DFT results

Li2AuAgSn2 (P-6m2), +2% biaxial strain in the (0001) plane, other dimensions held
functional: DFT-LDA
density of states within about 0.2 eV of the Fermi level: 0.276 states/eV per atom
energy relative to the unstrained cell: 8.817 meV/atom
mean in-plane stress, positive in tension: 3.631 GPa

hexagonal CaCuP (P6_3/mmc, hexagonal), under biaxial strain of -0.75% in the (0001) plane
functional: LAK
remark: doubtful
density of states within about 0.2 eV of the Fermi level: 0.048 states/eV per atom

Y2C2IBr, ultrathin sheet
functional: DFT (PBE)
remark: doubtful: the k-mesh, or the interpolation on it, may be too coarse
density of states within about 0.2 eV of the Fermi level: 0.307 states/eV per atom

orthorhombic IrPtSi2 (Pmn2_1, orthorhombic), uniaxial strain ∥ [010]: -2.25%, transverse dimensions constant
functional: r2SCAN meta-GGA
density of states within about 0.2 eV of the Fermi level: 0.119 states/eV per atom

TiW (Cmmm), +1.6% biaxial strain in the (010) plane
functional: TPSS
density of states within about 0.2 eV of the Fermi level: 1.427 states/eV per atom
mean Fermi velocity: 3.873 10⁵ m/s

L21 LuCu2In
functional: DFT (PBEsol)
density of states within about 0.2 eV of the Fermi level: 0.354 states/eV per atom
mean Fermi velocity: 7.169 10⁵ m/s

hexagonal SnMoTe4 (P-6m2, hexagonal)
functional: rev-vdW-DF2
density of states within about 0.2 eV of the Fermi level: 0.396 states/eV per atom

orthorhombic Pb2CdFeO4 (Pmmm, orthorhombic)
functional: PBE+U
density of states within about 0.2 eV of the Fermi level: 0.086 states/eV per atom
spin polarisation near the Fermi level: 32.26 %
largest spin moment on one atom: 3.536 μB

TaCu2 (Fd-3m)
functional: DFT (PBEsol)
density of states within about 0.2 eV of the Fermi level: 1.810 states/eV per atom

MnFe2Co2 (Fmmm), -3% biaxial strain in the (001) plane
functional: DFT (PBE)
density of states within about 0.2 eV of the Fermi level: 1.322 states/eV per atom
spin polarisation near the Fermi level: -16.52 %
largest spin moment on one atom: 2.235 μB
mean in-plane stress, positive in tension: -13.97 GPa

orthorhombic LuY2N3 (Immm, orthorhombic), at the lattice parameters of LuSc2N3
functional: DFT (PBE)
density of states within about 0.2 eV of the Fermi level: 0.040 states/eV per atom

Sn3Sb (Pm), on the lattice of Bi3Sb
functional: r2SCAN meta-GGA
density of states within about 0.2 eV of the Fermi level: 0.584 states/eV per atom

tetragonal Cu2InSb (P4/mmm, tetragonal)
functional: DFT (PBE)
remark: doubtful
density of states within about 0.2 eV of the Fermi level: 0.389 states/eV per atom

trigonal WHfS3Se (P3m1, trigonal)
functional: DFT-LDA
remark: doubtful
density of states within about 0.2 eV of the Fermi level: 0.203 states/eV per atom

Ta3S5Te, ultrathin sheet, in-plane strain: +2%, biaxial
functional: DFT-LDA
remark: doubtful
density of states within about 0.2 eV of the Fermi level: 0.348 states/eV per atom

delta-hafnium(III) nitride
functional: DFT (PBE)
density of states within about 0.2 eV of the Fermi level: 0.307 states/eV per atom
mean Fermi velocity: 10.84 10⁵ m/s